Zr4N3 (Cmmm) | r2SCAN | ρ_calc 6.970 g cm⁻³ | average distance from each atom to its closest neighbor 2.265 Å | length of lattice vector a 6.481 Å | b 9.170 Å | c 3.263 Å | average distance from the Zr site to its first coordination shell 2.283 Å
AgGeBi2Te4 (P2/m), at 2 GPa | optB88-vdW | computed VBM–CBM gap 0.0 eV
RbScGaF7 (Amm2) | HSE06 | volume 14 Å3/atom
Tl2AlF6 (C2/m) | SevenNet-0 (machine-learned potential) (remark: doubtful: it relaxed to a cell whose proportions differ from the given one's by over 8%) | volume 17 Å3/atom
RuFe2AlC (P4/mmm) | optPBE-vdW | computed VBM–CBM gap 0.0 eV
NiCdF6 (R-3) | rMS-RPBEl | mh* (harmonic average over directions) 4.969 m0
MgLa3Ru (Pm-3m), +1% (001) biaxial strain | PET-MAD-S 1.6 (machine-learned potential) | volume 34 Å3/atom
VMo2Si2C5 (P3m1) | LDA | volume 11 Å3/atom
LiBaTeF (P4/nmm) | PET-MAD-S 1.6+D3(BJ) (machine-learned potential) | GH 25.62 GPa | Young's modulus (Voigt–Reuss–Hill average) 63.35 GPa | single-crystal elastic constant C11 85.31 GPa | single-crystal elastic constant C12 14.58 GPa | single-crystal elastic constant C13 28.18 GPa | single-crystal elastic constant C33 51.95 GPa
Nb4O5 (P42/nmc) | MS2 | density of states within about 0.4 eV of the Fermi energy 0.302 states/eV per atom
C16H4Cl4N4 (P-1), +1% (010) biaxial strain | r2SCAN+D3(BJ) (remark: doubtful) | average electron effective mass 5.60 m0
MoWS3Se (R3m) | rev-vdW-DF2 | ρ_calc 6.804 g cm⁻³ | average distance from each atom to its closest neighbor 2.436 Å | length of lattice vector a 3.203 Å | c 37.48 Å | average nearest-neighbor distance at the 6-coordinate Mo site 2.468 Å
KRb3Li4Te4 (I4mm), -1% (001) biaxial strain | PET-MAD-S 1.6+D3(BJ) (machine-learned potential) | volume 30 Å3/atom
Co2Ir3Al4 (Pmmm), up-up-down spin configuration | LDA | maximum local spin moment 1.585 μ_B
AlAgF6 (R-3) | AM05 (remark: doubtful: the average over energy may be far from the value at the Fermi level itself, and can even change the other way) | density of states within about 0.2 eV of the Fermi energy 1.319 states/eV per atom
Ir7RhNi2 (P3m1), under uniaxial strain of -1.5% in the [0001] direction | r2SCAN | computed VBM–CBM gap 0.0 eV
Pb4SSeTe2 (Imm2) | r2SCAN | E_f -0.5 eV per atom
GaBiTa2O8 (Cm) | PBEsol | E_f -2.4 eV per atom
PtGe2SeTe2 (Imm2) | PET-OMat-S (machine-learned potential) | GH 17.64 GPa | Young's modulus (Voigt–Reuss–Hill average) 46.19 GPa | polycrystalline Poisson's ratio ν (Hill average) 0.309 | isotropic aggregate VP 2.988 km/s | speed of sound (shear waves, polycrystal) 1.571 km/s | Debye temperature ΘD from the average sound velocity 176.3 K
KAlSeTe (P21) | PBEsol | volume 31 Å3/atom
CoRhAu (P4/nmm) | PBEsol | ρ_calc 14.42 g cm⁻³ | average distance from each atom to its closest neighbor 2.581 Å | length of lattice vector a 2.703 Å | c 11.31 Å | average nearest-neighbor distance at the 12-coordinate Co site 2.641 Å
MnCr4Ir4 (Imm2) | PBEsol (remark: not the ground state) | net magnetic moment μ 0.1 μB/atom
Ga2Te5 (digallium pentatelluride) (Cmc21) | PET-MAD-S 1.6+D3(BJ) (machine-learned potential) | min. optical phonon freq. at Γ (imag. as negative) 18.60 cm⁻¹
KAlS2 (C2) | PET-MAD-S 1.6 (machine-learned potential) | min. optical phonon freq. at Γ (imag. as negative) 40.31 cm⁻¹